DFT results

α-cristobalite SiO₂(101) slab bearing 4.9 single silanols (≡Si-OH) per square nanometer of surface, band of the bend of CH bonded to two C and Hf (mixed with the C-C stretch of CH bonded to two C and Hf; the highest in wavenumber of 6 such; 4 modes per cell) at the reacting site before the step O-Hf(C5H5)2Cl* + H2O → O-Hf(C5H5)2(OH)* + HCl (earlier: HfCp2Cl2 binds at O-H and loses Cl as HCl), supercell cross-section 1.6 nm² / DFT (PBEsol) (remark: such values missed their lab check in r2SCAN+rVV10) / harmonic wavenumber (intensity-weighted mean): 1429 cm-1
ordered Hf₀.₅Zr₀.₅O₂ (space group Pc), O self-interstitial (Oᵢ), spin state with total moment 0 μB for defect charge +2 and 1 μB for defect charge +1, metastable form of the defect at charge +2 / HSE06 + one-dimensional multiphonon theory (remark: one charge is never the lowest (negative U); one vibration describes it poorly; from an extrapolated curve; such values missed their lab check badly, and real capture can be far faster) / direct multiphonon capture cross-section at 300 K (electron capture at charge +2): 1.1e-14 cm² / direct multiphonon capture cross-section at 150 K (electron capture at charge +2): 1.6e-14 cm² / direct multiphonon capture cross-section at 450 K (electron capture at charge +2): 9.7e-15 cm² / direct multiphonon capture coefficient at 300 K (electron capture at charge +2): 9.2e-08 cm³/s / activation energy of the capture cross-section near 300 K (electron capture at charge +2): -0.01 eV
Si(100)-2×1 saturated with one OH and one H per dimer (OH groups aligned on one side of the row), band of the Si-H stretch of SiH bonded to three Si (2 modes per cell) at the reacting site before the step O-H* + O-MoO2Cl* → (O)2MoO2* + HCl (earlier: MoO2Cl2 binds at O-H and loses Cl as HCl), supercell cross-section 1.2 nm² / r2SCAN+rVV10 / harmonic wavenumber (intensity-weighted mean): 2158 cm-1 / anharmonic wavenumber (Morse estimate): 2079 cm-1 / harmonic wavenumber with D in place of H: 1552 cm-1
a-InZnO (In:Zn = 2:1), In atom (bonded to 5 O at 2.05 to 2.34 Å), defect-free, melt-quenched sample 8 / LAK on r2SCAN geometries (remark: such values missed their lab check, which had only other elements; a learned potential made the glass) / quadrupole coupling C_Q of ¹¹⁵In: -245 MHz